Ru<sub>11</sub>Rh<sub>3</sub> (space group P3m1), substitutional Ag impurity at the Ru site (site 11 of 11), with 3.03% silver by HSE => density of states within about 0.4 eV of the Fermi energy 0.692 states/eV per atom